| Formula | Symmetry | System | Method | Remark | Formation energy [eV per atom] |
|---|---|---|---|---|---|
| BaMgZnGa2 | I-4m2 | - | MS-B86bl | doubtful: it includes the strain energy of another functional's geometry | -0.33 |
| Li2MgZnAs2 | P-4m2 | superlattice, 1/1 stacking | LDA | doubtful: it includes the strain energy of another functional's geometry | -0.61 |